Computed values

crystal, space group, system, method, remark, result, measured
LuFeSi, P4/nmm, -, PET-OMat-S (machine-learned potential), -, shear modulus (Hill average) 55.62 GPa; Young's modulus (Hill average) 140.6 GPa; energy relative to the Pnma structure -26.76 meV/atom; Poisson's ratio (Hill average) 0.264; longitudinal speed of sound in a polycrystal 4.506 km/s; transverse speed of sound in a polycrystal 2.551 km/s, -
rhombohedral chromium telluride Cr3Te4, "R-3, No. 148", -, SevenNet-0 (machine-learned potential), -, volume 24 Å³ per atom, -
scheelite-type LuVO4, "I41/a, No. 88", "under biaxial strain of -3.6% in the (110) plane, other dimensions fixed", r2SCAN meta-GGA, -, calculated smallest direct gap 2.838 eV, unstrained LuVO4 (I41/amd): band gap 3.8 eV (single crystal)
rhombohedral B2 O6 Sn1 Ti1, "R-3, No. 148", -, MACE-MPA-0 (machine-learned potential), -, elastic constant C44 28.17 GPa; Poisson's ratio (Hill average) 0.327; longitudinal speed of sound in a polycrystal 6.472 km/s; transverse speed of sound in a polycrystal 3.280 km/s; elastic Debye temperature 485.8 K, -
tetragonal potassium sodium manganese hydride KNaMnH6, "P4/nmm, No. 129", -, DSH, -, calculated band gap 4.8 eV, -
tetragonal Sc-Cr-Ag compound Sc2CrAg, "P4/mmm, No. 123", -, SevenNet-0 (machine-learned potential), -, elastic constant C44 6.91 GPa; Poisson's ratio (Hill average) 0.413; longitudinal speed of sound in a polycrystal 4.218 km/s; transverse speed of sound in a polycrystal 1.620 km/s; elastic Debye temperature 205.6 K, -
Cs2NaLaF6, I4/m, -, GGA-PBEsol, doubtful, hole mass (harmonic mean over directions) 6.840 m_e, -
tetragonal Al4 Si1 Sn1 Te2, "I-4, No. 82", (001) plane strained biaxially by -1%, r2SCAN meta-GGA, -, calculated band gap 1.2 eV, -
monoclinic strontium carbide SrC2, "C2/m, No. 12", -, GGA-PBEsol, doubtful, hole mass (harmonic mean over directions) 2.851 m_e, -
Zr6GeSb2, P-62m, P-62m order with 42% unlike pairs, HSE06 hybrid DFT, doubtful: it includes the strain energy of another functional's geometry, energy of formation -0.8 eV per atom, -
orthorhombic rubidium bismuth hydride RbBiH6, "Pmmm, No. 47", 2.5 GPa, DFT-LDA, -, density of states within about 0.2 eV of the Fermi level 0.192 states/eV per atom, -
CmS2, P21/m, +0.8% uniaxial strain along [001], HSE06 hybrid DFT, -, calculated band gap 0.0 eV, -
trigonal barium gold zinc phosphide Ba3Au2Zn2P4, "P-3m1, No. 164", 4 GPa, v2-sregTM, -, density of states within about 0.4 eV of the Fermi level 0.185 states/eV per atom, -
monoclinic Bi2 S1 Se2, "C2/m, No. 12", -, AM05, -, hole mass (harmonic mean over directions) 0.444 m_e, -
triclinic potassium silver gold arsenide K3Ag2AuAs2, "P1, No. 1", -, HSE06 hybrid DFT, -, calculated band gap 1.7 eV, -
tetragonal palladium aluminum germanide Pd7AlGe2, "I4/mmm, No. 139", -, BEEF-vdW, -, energy of formation -0.5 eV per atom, -